Calculated properties

Al<sub>2</sub>GaInP<sub>4</sub> (Amm2, #38) was studied in r2SCAN, where its cell length a equals 3.943 Å, its cell length b equals 7.907 Å and its cell parameter along the c axis equals 11.14 Å. Within HSE06, ScSeS (C2/m, #12) is found to have a cell length a of 14.12 Å, a cell length b of 3.811 Å, a cell parameter along the c axis of 5.152 Å, a volumetric mass density of 3.784 g/cm^3, an average distance from each atom to its closest neighbor of 2.506 Å and a conventional unit cell angle β of 99.14 degrees. Within r2SCAN, W at the Ta position in Co<sub>5</sub>RuTa<sub>2</sub> (Cmmm, #65) (1 in every 8 substituted) is found to have a cell length a of 7.290 Å, a cell length b of 7.318 Å, a cell parameter along the c axis of 3.642 Å, an average of the 12 shortest interatomic distances from the doping site of 2.553 Å and a ΔV<sub>atom</sub>/V<sub>atom</sub> of -0.437 %. Se at the O position in rutile VO<sub>2</sub> (P4<sub>2</sub>/mnm, #136) (6.25% Se substitution) was studied in r2SCAN, where its cell length a equals 4.860 Å, its cell parameter along the c axis equals 2.863 Å, its average of the 3 shortest interatomic distances from the doping site equals 2.448 Å and its ΔV<sub>atom</sub>/V<sub>atom</sub> equals 13.93 %. Within r2SCAN, Se substituting for Br (site 3 of 5) in Li4CuBr5 (R3m) (1 in 15) is found to have a cell length a of 4.069 Å, a cell parameter along the c axis of 50.70 Å, an average of the 4 shortest interatomic distances from the doping site of 2.359 Å and a ΔV<sub>atom</sub>/V<sub>atom</sub> of -0.530 %. W at the Zr position in cubic ZrBaO<sub>3</sub> (1 in every 8 substituted) was studied in r2SCAN, where its cell length a equals 4.188 Å, its average of the 6 shortest interatomic distances from the doping site equals 2.041 Å and its ΔV<sub>atom</sub>/V<sub>atom</sub> equals -1.241 %. Within r2SCAN, Sn<sub>2</sub>Pd<sub>3</sub>Mg<sub>2</sub> (R3m, #160) is found to have a cell length a of 4.514 Å and a cell parameter along the c axis of 21.90 Å. SnNiSb (Pmn2<sub>1</sub>, #31) was studied in r2SCAN, where its cell length a equals 3.504 Å, its cell length b equals 5.469 Å, its cell parameter along the c axis equals 6.505 Å, its volumetric mass density equals 7.969 g/cm^3, its average distance from each atom to its closest neighbor equals 2.550 Å and its shortest interatomic distance equals 2.532 Å. Sc at the Pb position (site 2 of 2) in Pb<sub>2</sub>TlLiO<sub>6</sub> (R3, #146) (1 in every 8 substituted) was studied in r2SCAN, where its cell length a equals 5.566 Å, its cell parameter along the c axis equals 14.61 Å, its average of the 6 shortest interatomic distances from the doping site equals 2.138 Å and its ΔV<sub>atom</sub>/V<sub>atom</sub> equals -1.001 %. Within r2SCAN, As at the S position in ZnHgC<sub>4</sub>N<sub>4</sub>S<sub>4</sub> (P1, #1) (1 in every 8 substituted) is found to have a cell length a of 4.728 Å, a cell length b of 8.265 Å, a cell parameter along the c axis of 8.168 Å, a mean distance between the dopant and the closest atom of 1.881 Å and a ΔV<sub>atom</sub>/V<sub>atom</sub> of 3.072 %. Within r2SCAN, CuFe<sub>2</sub>Sc<sub>5</sub> (Fmmm, #69) is found to have a cell length a of 9.494 Å, a cell length b of 9.494 Å and a cell parameter along the c axis of 13.25 Å. Within r2SCAN, F substituting for Cl in La3Ga4Cl (I4/mcm) (1 in 4) is found to have a cell length a of 8.177 Å, a cell parameter along the c axis of 11.31 Å, an average of the 6 shortest interatomic distances from the doping site of 2.906 Å and a ΔV<sub>atom</sub>/V<sub>atom</sub> of -1.461 %.